Na3LiBr4 (P-43m); r²SCAN+D3(BJ); cell volume per atom 31.6 Å^3/atom
orthorhombic Pb4TeS2Se (Pmmm); SevenNet-0 (machine-learned potential); cell volume per atom 30.0 Å^3/atom